Calculated properties

We ran DFT-HSE06 on the $\mathrm{Zn_{Pt}}$ defect (next to 6 Y) in cubic Y$_6$Pt$_{13}$Ga$_4$ in No. 229 (site fraction 1/26) and found that its substitutional energy is 2.75 eV.
We ran PET-OMat-S (machine-learned potential) on the $\mathrm{Bi_{Sn}}$ defect in chalcopyrite cadmium tin arsenide in No. 122 (site fraction 1/8) and found that its substitutional energy is 0.99 eV.